Calculated properties

At the PET-MAD-S 1.6 (machine-learned potential) level, In6PBi4Sb in P3m1 shows a formation energy of -0.10 eV per atom.
According to r2SCAN+D3(BJ)-ATM, Ca$_{4}$Cd$_{4}$Si$_{3}$Ge in I4mm has a formation energy of -0.42 eV per atom.